## HgMoO4 in C2/c, no. 15
HSE06 results
formation energy per atom: -1.41 eV/atom

## Li2CaAl in Fm-3m, no. 225
linear response in PBEsol results
electron-phonon coupling constant: 0.53

## Sc3IF8 in Amm2, no. 38
r²SCAN results
crystallographic density D_x: 2.92 g cm⁻³
energy above the lowest-energy combination of other phases: 25 meV/atom
E_coh: 5.62 eV/atom

## Te2O3F2 in Pmn21
r2SCAN+D4 results
lowest zone-center optical phonon frequency: 18 cm⁻¹
frequency of the highest optical mode at the Γ point (LO–TO splitting included): 818 cm⁻¹
minimum eigenvalue of the static dielectric tensor: 7.37

## CdGa2Ge2Te2Br2 in P-3m1, no. 164
r2SCAN+D4 results
formation energy per atom: -0.54 eV/atom

## Cu4TiTe4 in P-43m
r2SCAN+rVV10 results
conduction-band density of states effective mass: 11.63 m_0
effective electron mass m_n* in the direction of lowest mass: 2.76 m_0
heaviest principal electron mass: 2.76 m_0
energy separation to the next conduction band at the CBM: 0.05 eV
valence-band DOS effective mass: 3.78 m_0
lowest hole effective mass in any crystal direction: 0.81 m_0

## CaAs2 in I4/mmm, no. 139
r2SCAN+rVV10 results
formation energy per atom: -0.76 eV/atom

## CsBi2CuS4 in Cmcm, no. 63
r²SCAN results
crystallographic density D_x: 5.88 g cm⁻³
energy above the lowest-energy combination of other phases: 13 meV/atom
E_coh: 3.25 eV/atom

## LiInMo3O8 in P3m1, no. 156
Boltzmann equation in r2SCAN+U results
average lattice thermal conductivity at 300 K (r2SCAN+U): 15.85 W/m-K
coherence fraction κ_C/κ_L at 300 K (r2SCAN+U, BTE): 2 %
lattice thermal conductivity along the least conductive direction at 300 K (BTE, r2SCAN+U): 10.37 W/m-K
κ_L,max/κ_L,min at 300 K from the r²SCAN+U phonon BTE: 1.79
mean phonon Γ/ω (r2SCAN+U, 300 K): 0.8 %

## Zr2Pd2GaBi in P-4m2, no. 115, temperature: 300
r²SCAN results
maximum directional lattice thermal conductivity at 300 K from the Boltzmann transport equation with r2SCAN: 8.79 W/m-K
lowest principal lattice thermal conductivity at 300 K from the phonon Boltzmann equation with r2SCAN force constants: 7.28 W/m-K
ratio of largest to smallest principal lattice thermal conductivity at 300 K from the phonon Boltzmann equation at the r²SCAN level: 1.21
lattice contribution to the thermal conductivity at 300 K (directional average, single isotope per element, r2SCAN + BTE): 8.46 W/m-K
r2SCAN average phonon linewidth-to-frequency ratio at 300 K: 0.6 %
phonon mean free path at 50% cumulative lattice thermal conductivity at 300 K (BTE, r2SCAN): 71.7 nm

## CsRbMoO4 in P3m1, no. 156
r²SCAN results
maximum phonon frequency ω_max at the Gamma point (no NAC): 918 cm⁻¹

## TaNbSe2Cl2 in Pmn21, no. 31
r²SCAN results
largest principal effective mass of holes: 2.00 m_0
splitting between the top two valence bands at the VBM: 0.83 eV
smallest vertical gap to the next band up among states near the conduction band edge: 0.00 eV
minimum VB1–VB2 splitting over states near the VBM: 0.21 eV
r²SCAN mean in-plane hole mass: 0.54 m_0

## NaAlO2 in I-42d, no. 122
r²SCAN results
remark: without LO-TO splitting
highest-frequency Γ mode without LO–TO splitting: 810 cm⁻¹

## Li2MgBr4 in Pc, no. 7
r²SCAN results
remark: without LO-TO splitting
highest-frequency Γ mode without LO–TO splitting: 336 cm⁻¹

## K2TiO3 in Cmc21
r²SCAN results
crystallographic density D_x: 2.53 g cm⁻³
E_coh: 5.11 eV/atom
experiment: K2TiO3 (Cmcm): density 3.1 g/cm³

## double perovskite Cs2AgAsCl6
HSE06+D3 results
mean atomic volume: 27.6 A^3/atom

## InHfS3Cl in Pmma, no. 51
r2SCAN+rVV10 results
mean atomic volume: 23.4 A^3/atom

## Ga5Cr3O12 in I213
r2SCAN+U results
crystallographic density D_x: 5.79 g cm⁻³
energy above the lowest-energy combination of other phases: 54 meV/atom

## Rb2LiPO4 in F-43m, no. 216
HSE06 results
theoretical E_g^dir: 5.90 eV

## YScP in Pnma, wavelength: 633, thickness: 10
PBEsol results
smallest principal plasma frequency ħω_p: 2.00 eV
E_p,mid/E_p,max of the three principal plasma energies: 0.87
reflectance R at λ = 633 nm: 36 %
localized surface plasmon resonance quality factor −ε_1/ε_2 at 633 nm: 0.00
L*: 68
redness (a*): 0.00

## Li2BiCo3O8 in R-3m
r2SCAN+U results
B_0: 136 GPa

## LiMgIn in P63/mmc, no. 194
PBEsol results
mean atomic volume: 19.9 A^3/atom

## WTeO6 in R-3, no. 148
HSE06 results
theoretical E_gap: 3.39 eV

## ZrTiO4 in Pnc2
r2SCAN, of the electrons alone, at long wavelengths results
refractive index: 2.333
n_max − n_min: 0.186
experiment: ZrTiO4 (Pbcn): refractive index 2.2 (film, at 500 nm)